Computed values

compound  system  method  remark  free-energy change ΔG from reactants to products at 25 °C [kJ/mol]
reaction Si(OH)3(OCH3) + HF → CH3OH + SiF(OH)3 in aqueous solution  undissociated solutes at 1 mol L⁻¹ in pure water, no explicit solvent molecules  PBE0-D3(BJ)/SMD//B3LYP-D4  checked against only a few measurements; the continuum hydrates HF too weakly  -43.2